We ran DFT-r2SCAN on a (001)-oriented surface of Pr5Si3 (No. 140) and found that its workfunction is 3.24 eV.
When a (10-11)-oriented surface of Chevrel-phase Mo6NaSe8 is calculated with DFT-r2SCAN, the workfunction is 4.66 eV.